Calculations on the reaction OH* + toluidine → C7H8N* + H2O (toluidine = p-toluidine) on model SiOCH: methylated a-SiO2, 2.8 Si-CH3 nm⁻², 1.4 OH nm⁻² (1.45 nm² cell, gas at 10 Pa) with transition-state theory on rev-vdW-DF2//r²SCAN+rVV10 (remark: this method missed its lab check on sticking probabilities; one patch of a glass that a learned potential made; the slab may have a lower form) yield a kB T² d ln k/dT for the reaction from the adsorbed state at 250 °C of 1.82 eV, a log k (base 10, k in s⁻¹) for the surface reaction from the adsorbed state at 250 °C of -5.5, a log10(k_rev/s⁻¹) at 250 °C of 1.3 and a log10 γ (γ = reaction probability per collision) at 250 °C of -15.2.